optB86b-vdW run on Hf₂N₂SnTiZn₂ in #38 (remark: doubtful: it includes the strain energy of another functional's geometry) finished: energy of mixing from HfTiZnN and HfSnZnN in the Cmcm structure = 253.9 meV/atom